Simulation summary

LDA run on monoclinic AgCNS, +4.5% shear, axes [010] and [100] finished: computed lowest direct bandgap = 2.337 eV
PBEsol run on In2Ga2N3Sb [Pm, no. 6] finished: K_0 = 103 GPa
r2SCAN run on In2AlAsSb2 [I-4m2, no. 119] (remark: without LO-TO splitting) finished: top zone-centre optical mode = 321 cm-1
EAM (force field) run on B2 AuMg [Pm-3m], +2.25% biaxial strain in the (001) plane finished: lowest zone-center optical phonon frequency (negative if imaginary) = 240.1 cm-1
r2SCANh run on Ba2Sr2Ti2Te7Se [P1, no. 1] finished: computed VBM–CBM gap = 1.74 eV
r2SCAN run on LiRh2Al intermetallic [Fm-3m, no. 225] finished: a-axis lattice constant = 5.870 angstrom, density ρ = 7.872 g/cm3, average nearest-neighbor distance ⟨d_NN⟩ = 2.542 angstrom
HSE03 run on iron monosilicide [Pm-3m, no. 221], 3 GPa finished: atomic volume = 9.9 Å3/atom
r2SCAN run on ZrRuNiIn [F-43m] finished: atomic volume = 16.2 Å3/atom